compound & space group & method & result \\
\hline
Pd4In3Al & P4/mmm & r²SCAN & C11 177 GPa; C12 121 GPa; C13 125 GPa; C33 165 GPa; C44 62.0 GPa; C66 56.5 GPa \\
YAu$_{3}$Al & P2$_{1}$/m, #11 & r²SCAN & ε$_{1}$ at 633 nm -9.2; imaginary part of the dielectric function at 633 nm 20 \\